Simulation summary

1. ordered Hf₀.₅Zr₀.₅SiO₄ (space group I-4m2), neutral hydrogen in an interstitial position, 36-atom cell, from the pure elements: PET-OMat-S (machine-learned potential) E_form 0.92 eV
2. ordered SnS₀.₅Se₁.₅ (space group P3m1), neutral missing selenium atom (site 2 of 3), 24-atom cell, from the pure elements: PBE+D2 (remark: doubtful: it includes the strain energy of another functional's geometry) E_form 1.38 eV
3. ScIn₃O₆ (space group R3), neutral missing indium atom (site 1 of 3), 30-atom cell, from the pure elements: PET-OMat-S (machine-learned potential) E_form 8.08 eV
4. aluminum tantalate (AlTaO₄) (space group C2/m), neutral tantalum-on-aluminum antisite defect, 36-atom cell, from the pure elements: SevenNet-l3i5 (machine-learned potential) E_form 2.97 eV
5. ordered Ba₀.₅Sr₀.₅TiO₃ (space group Pm), neutral strontium-on-titanium antisite defect, 30-atom cell, from the pure elements: PBE (remark: doubtful: it includes the strain energy of another functional's geometry) E_form 8.15 eV
6. ordered AlSe₀.₅S₀.₅, neutral missing sulfur atom in a sheet, 36-atom cell, from the pure elements: PBE (remark: doubtful: it includes the strain energy of another functional's geometry) E_form 3.63 eV
7. ordered Si₀.₅Ge₂.₅N₄ (space group Pm), neutral missing nitrogen atom (site 3 of 8), 28-atom cell, from the pure elements: SCAN (remark: doubtful: it includes the strain energy of another functional's geometry) E_form 2.67 eV
8. ordered In₀.₅Ga₀.₃₇₅Al₀.₁₂₅N (space group Cm), neutral copper in an interstitial position, 32-atom cell, from the pure elements: PBEsol E_form 3.47 eV